Q: What does GGA-PBEsol give for Nb substituting for Ta (site 1 of 4) in TaSiC2 (P3m1) (1 in 12)?
A: The substitution energy is 0.1 eV.

Q: What does r²SCAN give for Se substituting for Sb in LiSrSb (Pnma) (1 in 8)?
A: The substitution energy is -0.2 eV.

Task: estimate the PET-MAD-S 1.6 (machine-learned potential) result for a Si-for-Ga substitution (next to 4 Li, 1 Pd and 3 Pt) in Li4PtPdGa2 (R3m) (on 1 of 8 sublattice sites).
Answer: substitution energy -0.1 eV

Task: estimate the DFT-LDA result for an As-for-Te substitution in 2H-MoTe2 (P6_3/mmc) (on 1 of 16 sublattice sites) (remark: doubtful: it includes the strain energy of another functional's geometry).
Answer: substitution energy 0.7 eV